| Formula | Space group | System | Theory | Remark | Result |
|---|---|---|---|---|---|
| SnPtO4 | C2/m | sheet, 1 layer | OFR2 | - | electron affinity 5.00 eV |
| AlHgNb4C2 | Amm2, No. 38 | - | SOGGA | - | density of states within about 0.4 eV of the Fermi level 0.413 states/eV per atom |
| Ir8Ti (110) | I4/mmm, No. 139 | 11.5 Å thick film | r²SCAN | - | mean distance to the nearest neighbour 2.658 Å; distance between the film's outermost nuclei 9.432 Å; shortest distance between two atoms 2.615 Å |
| AlGa4CuO8 | F-43m, No. 216 | - | GGA-PBEsol | - | density of states within about 0.4 eV of the Fermi level 0.482 states/eV per atom |
| Hf3ZrS8 | R-3m | - | HSE06+D3 | - | lattice constant a 7.258 Å; lattice constant c 18.42 Å; density 5.235 g/cm³; mean distance to the nearest neighbour 2.535 Å; mean spacing of the layers 6.139 Å |
| FePt5 | P-62m | - | HSE | - | magnetic moment 0.95 μB per atom |
| NbFr2Br6 (110) | Fm-3m, No. 225 | 3.8 Å thick film | r²SCAN | - | work function 4.09 eV |
| WFe5Si4 (110) | P4/mmm, No. 123 | 7.7 Å thick film | MACE-MPA-0 (machine-learned potential) | - | surface energy 1.99 J/m² |
| Sr4Al3Ga3 | Amm2 | - | r²SCAN | doubtful: two programs disagree under PBEsol | energy of mixing from Sr2Ga3 and Sr2Al3 in the Cmcm structure -8.974 meV/atom |
| Ni2LaSi2 (100) | P4/nmm, No. 129 | 4.0 Å thick film | r²SCAN | - | work function 3.61 eV |
| Au3LaGe | P1, No. 1 | substitutional Sb impurity at the Ge site, 1 in every 7 substituted | GGA-PBEsol | - | density of states within about 0.4 eV of the Fermi level 0.452 states/eV per atom |
| IrCs4S4 | C2/m, No. 12 | - | GGA-PBEsol | not the ground state | density 4.592 g/cm³; mean distance to the nearest neighbour 2.792 Å; lattice constant a 11.13 Å; lattice constant b 7.853 Å; lattice constant c 7.185 Å; β of the conventional cell 101.1 ° |
| kesterite SnZnCu2Se4 | I-4, No. 82 | substitutional Zr impurity at the Cu site (site 2 of 2), 1 in every 10 substituted | PET-OMAD-S+D3(BJ) (machine-learned potential) | - | substitution energy -0.11 eV |
| Ni2B | I4/mcm, No. 140 | substitutional Ga impurity at the B site, 1 in every 8 substituted | r²SCAN | - | density of states within about 0.4 eV of the Fermi level 0.655 states/eV per atom |
| Hf4CN2 | I-4m2, No. 119 | - | revTPSS | - | density of states within about 0.4 eV of the Fermi level 0.481 states/eV per atom |
| ZnCuRhHf (110) | F-43m, No. 216 | 10.9 Å thick film | SOGGA | - | calculated band gap 0.00 eV |